## AgBr2Co (R3m, No. 160)
PBEsol results
volumetric mass density: 5.647 g/cc
average distance from each atom to its closest neighbor: 2.443 Å
a-axis lattice constant: 3.932 Å
mean distance between the cobalt site and the 4 closest atoms: 2.390 Å